Computed values

compound & symmetry & case & functional & remark & ²⁹Si Fermi contact term [MHz] & anisotropic ²⁹Si hyperfine constant b (A∥ = a + 2b) [MHz] \\
\hline
4H-SiC & - & complex of a N interstitial defect and Ti on the Si site, 4H polytype, charge +2, spin 1/2, on the quasi-cubic site of Si, about Cs symmetry, nucleus: Si with 4 C at 1.84 to 1.90 Å, 2.69 Å from the atom with the most spin, mean of 2 alike & DD-PBE0 on HSE06 geometries & the isotropic part lacks core polarization & -58.2 & -14.0 \\
diamond cubic Si & Fd-3m & interstitial Be, charge +1, spin 1/2, about D3d symmetry, nucleus: Si with 4 Si at 2.35 to 2.37 Å, 4.47 Å from the atom with the most spin, mean of 6 alike & DD-PBE0 on HSE06 geometries & the isotropic part lacks core polarization & -20.7 & 0.36 \\